shorted SrRuO$_3$(001)/PbZr$_{0.5}$Ti$_{0.5}$O$_3$(001)/SrRuO$_3$(001) MFM stack (tetragonal P4mm ferroelectric, SrO electrode termination), 17 cation planes thick, ending in (Zr,Ti)O2, ordered alloy, cubic perovskite SrRuO3 strained to fit the film, abrupt single-domain model, at the interface that the polarization points toward | r2SCAN+rVV10 (remark: not checked against measurements) | areal density of contacts between titanium in the film and oxygen in the electrode 3.1 per nm² | closest Ti(film)···O(electrode) contact 1.79 Å | average contact length d$_{avg}$ from titanium in the film to oxygen in the electrode 1.79 Å | areal density of contacts between zirconium in the film and oxygen in the electrode 3.1 per nm² | closest Zr(film)···O(electrode) contact 1.96 Å | average contact length d$_{avg}$ from zirconium in the film to oxygen in the electrode 1.96 Å